Calculations on PbHgTe2 (space group R-3m) (at 2 GPa) with LAK yield a DOS within ~0.2 eV of EF of 0.314 states/eV per atom and a ⟨vF⟩ of 6.611 10⁵ m/s.